Q: What does PBE give for NbTiCSi in P4/mmm?
A: The cell length a is 3.346 angstrom, the length of lattice vector c is 4.893 angstrom, the theoretical density is 5.482 g/cm³, the average nearest-neighbour interatomic distance is 2.366 angstrom, the min. Si–1NN distance is 2.366 angstrom and the distance from Si to its farthest first-shell neighbor is 2.447 angstrom.

Task: estimate the PBE result for tetragonal TiTaNb2N4 in No. 123 (P = 4.5 GPa).
Answer: cell volume per atom 10.4 Å3/atom

Task: estimate the r2SCAN result for rhombohedral PbSnSe2 in No. 166.
Answer: min. optical phonon freq. at Γ (imag. as negative) -31.32 cm-1

Q: What does SevenNet-0 (machine-learned potential) give for trigonal CrTiHfN3 in No. 156 (+1% isotropic strain within the (0001) plane)?
A: The cell volume per atom is 10.3 Å3/atom.

Task: estimate the PBE+D3(BJ) result for trigonal HfZr3Se8 in No. 164 (+1.6% isotropic strain within the (0001) plane) (remark: without LO-TO splitting).
Answer: highest-frequency Γ mode without LO–TO splitting 248 cm-1

Q: What does PET-OMat-S+D3(BJ) (machine-learned potential) give for monoclinic W5S6Se4 in No. 8?
A: The formation energy per atom is -0.79 eV per atom.

Q: What does PBE give for rhombohedral LiBiTi2O6 in No. 146 (-2% isotropic strain within the (0001) plane) (remark: doubtful)?
A: The conduction-band effective mass is 1.71 m₀.

Q: What does WC give for monoclinic Ga3Al2As2Sb3 in No. 8?
A: The theoretical minimum direct band gap is 0.329 eV.